Crystal & Case & Functional & Remark & Transition-state energy relative to the separately adsorbed reactants [eV] \\
\hline
CHCHCHCCCHO* + O* → CCHCHCCCHO* + OH* step on the (211) surface of Rh & - & RPBE//rev-vdW-DF2 & - & 1.45 \\
the reaction MoBr4* + AlH2* → AlH2Br* + MoBr3* on Mo(110) & - & RPBE//rev-vdW-DF2 & the barrier may be far too high, as the path may not begin at the reactant's lowest pose; only an estimate, as no saddle converged; a reactant or product has no intact minimum & 0.35 \\
surface step Ta(CH$_3$)I$_4$* + H* ⟶ TaI$_4$* + CH$_4$* on Al$_3$Ta(110) terminated by Al & - & rev-vdW-DF2 & this method missed its lab check & 0.74 \\
CH$_3$C(CH$_2$)CH$_2$* + O* → CH$_3$C(CH)CH$_2$* + OH* step on the (110) surface of W & - & r2SCAN+rVV10//rev-vdW-DF2 & the same calculation in rev-vdW-DF2 missed its lab check & 1.49 \\
CH$_2$C* + O* → CHC* + OH* step on the (0001) surface of Ru & - & rev-vdW-DF2 & this method missed its lab check & 1.84 \\
the reaction IrF2* + H* → IrF* + HF* on Ir(211) precovered with 3.7 N per nm² & 1.09 nm² cell & r2SCAN+rVV10//rev-vdW-DF2 & the same calculation in rev-vdW-DF2 missed its lab check on clean surfaces' barriers; an adsorbed state may be short-lived & 0.40 \\
Co(CH$_2$CHCH$_2$)* + O* → Co(CH$_2$CHCH)* + OH* step on the (0001) surface of Co & - & rev-vdW-DF2 & this method missed its lab check & 1.15 \\
surface step NbCl$_2$* + H* ⟶ NbCl* + HCl* on NbSi$_2$(10-12) terminated by Si & - & r2SCAN+rVV10//rev-vdW-DF2 & the same calculation in rev-vdW-DF2 missed its lab check; the surface itself rearranges & 1.66 \\
reaction Ni(EtCp)2* + H* → Ni(EtCp)* + EtCpH* on Ni-terminated δ-Ni2Si(100) (axes b < a < c) & EtCpH: 1-ethylcyclopentadiene & rev-vdW-DF2 & this method missed its lab check; the path may rise further; only an estimate, as no saddle converged & 0.97 \\
the reaction H2* + Cl* → HCl* + H* on Co/Si-terminated CoSi2(110) & - & RPBE//rev-vdW-DF2 & - & 1.12 \\
reaction NH* + O* → OH* + N* on Al/Ni-terminated NiAl(110) & - & optB88-vdW//rev-vdW-DF2 & the same calculation in rev-vdW-DF2 missed its lab check & 1.69 \\
formation of Al(CH$_3$CH(CH$_2$)CH$_3$)2Cl* and CoCl* from Al(CH$_3$CH(CH$_2$)CH$_3$)2* and CoCl$_2$* on the Al/Co termination of CoAl(110) & - & RPBE//rev-vdW-DF2 & the program warned about an electronic state; the barrier may be too low, as DFT didn't follow the whole path & 0.18 \\
reaction Pt(CH3)3(Cp)* + H* → Pt(CH3)3* + CpH* on Si-terminated PtSi(011) (axes b < a < c) & - & rev-vdW-DF2 & this method missed its lab check; the path may rise further; a much lower path may exist; only an estimate, as no saddle converged & 1.17 \\
reaction of adsorbed Ti(CH$_3$CH(CH$_2$)CH$_3$)Cl$_3$ with adsorbed H to give adsorbed TiCl$_3$ and CH$_3$CH(CH$_3$)CH$_3$ on Al-terminated Al$_3$Ti(110) & - & rev-vdW-DF2 & this method missed its lab check & 0.81 \\
Ta(NH$_2$)Br$_3$* + H* → Ta(NH$_2$)Br$_2$* + HBr* on the N-terminated ε-TaN(10-11) surface & - & rev-vdW-DF2 & this method missed its lab check; the surface itself rearranges; only an estimate, as no saddle converged & 5.93 \\
step in which adsorbed MoF$_6$ and adsorbed SiCl$_3$ react to give adsorbed MoF$_5$ and adsorbed SiCl$_3$F on Si-terminated Mo$_3$Si(110) & - & r2SCAN+rVV10//rev-vdW-DF2 & the same calculation in rev-vdW-DF2 missed its lab check; the saddle is only one stage's, and another may be higher; DFT didn't follow the whole path & 0.98 \\
the reaction Al(CH3)3F* + IrF5* → Al(CH3)2F* + Ir(CH3)F5* on Al/Ir-terminated IrAl(110) & - & optB88-vdW//rev-vdW-DF2 & the same calculation in rev-vdW-DF2 missed its lab check; probably too high; only an estimate, as no saddle converged & 1.75 \\
step in which adsorbed TiF$_4$ and adsorbed H react to give adsorbed TiF$_3$ and adsorbed HF on N/Ti-terminated TiN(100) & - & r2SCAN+rVV10//rev-vdW-DF2 & the same calculation in rev-vdW-DF2 missed its lab check; freeing the products takes more than this barrier; a reactant or product has no intact minimum & 2.53 \\
reaction NH3* + I* → NH2* + HI* on Si-terminated ZrSi2(021) (axes c < a < b) & - & r2SCAN+rVV10//rev-vdW-DF2 & the same calculation in rev-vdW-DF2 missed its lab check & 1.49 \\
the reaction SiH4* + Cl* → SiH3* + HCl* on Ni/Si-terminated NiSi(111) & - & optB88-vdW//rev-vdW-DF2 & the same calculation in rev-vdW-DF2 missed its lab check; DFT didn't follow the whole path & 1.46 \\
elementary step Al(CH3)2* + RuCl4* → Al(CH3)2Cl* + RuCl3* on Al-terminated RuAl(100) & - & r2SCAN+rVV10//rev-vdW-DF2 & the same calculation in rev-vdW-DF2 missed its lab check & 0.26 \\
hydrogen abstraction from CH$_3$CH$_2$OH* by acac*, yielding CH$_3$CH$_2$O* and Hacac*, on Ni(111) & Hacac: acetylacetone (enol), acac: acetylacetonate & r2SCAN+rVV10//rev-vdW-DF2 & the same calculation in rev-vdW-DF2 missed its lab check; a lower minimum lies just before the saddle & 0.04 \\
reaction TiI4* + SiCl3* → TiI3* + SiCl3I* on Si-terminated C49-TiSi2(021) (axes a < c < b) & - & rev-vdW-DF2 & this method missed its lab check; the surface itself rearranges; close to its periodic image, so may depend on the cell's size; further bonds break past the saddle & 0.94 \\
reaction Al(CH3)2* + CuI* → Al(CH3)2I* + Cu* on Cu(111) & - & r2SCAN+rVV10//rev-vdW-DF2 & the same calculation in rev-vdW-DF2 missed its lab check; the saddle is only one stage's, and another may be higher; DFT didn't follow the whole path & 0.07 \\
elementary step AlH(CH$_3$)$_2$* + CuI* → AlH(CH$_3$)$_2$I* + Cu* on Al-terminated θ-CuAl$_2$(001) & - & r2SCAN+rVV10//rev-vdW-DF2 & the same calculation in rev-vdW-DF2 missed its lab check; the surface itself rearranges & 0.60 \\
*MoH$_2$ + *H → *MoH + *H$_2$ over Mo/N-terminated β-phase Mo$_2$N(001) & - & optB88-vdW//rev-vdW-DF2 & the same calculation in rev-vdW-DF2 missed its lab check & 1.00 \\
Langmuir–Hinshelwood step MoH* + H* → Mo* + H$_2$* on Si-terminated tetragonal MoSi$_2$(112) & - & r2SCAN+rVV10//rev-vdW-DF2 & the same calculation in rev-vdW-DF2 missed its lab check; probably too high; only an estimate, as no saddle converged & 1.13 \\
RuCl2(CO)3* + H* → RuCl(CO)3* + HCl* on Ru/Si-terminated CsCl-type RuSi(110) & - & optB88-vdW//rev-vdW-DF2 & the same calculation in rev-vdW-DF2 missed its lab check & 1.00 \\
step in which adsorbed TaBr$_5$ and adsorbed SiI$_3$ react to give adsorbed TaBr$_4$ and adsorbed SiBrI$_3$ on Si-terminated TaSi$_2$(10-12) & - & optB88-vdW//rev-vdW-DF2 & the same calculation in rev-vdW-DF2 missed its lab check; the barrier may be far too high, as the path may not begin at the reactant's lowest pose; only an estimate, as no saddle converged & 1.05 \\